Simulation summary

compound & symmetry & theory & result \\
\hline
Sc5MgPt4 & P4/mmm & r²SCAN & permittivity at 633 nm (ε1) -5.8; permittivity at 633 nm (ε2) 10 \\
BaAg2Nb2O7 & Imm2 & r²SCAN & elastic constant (C44) 45.3 GPa; elastic constant (C55) 61.8 GPa; elastic constant (C66) 26.1 GPa \\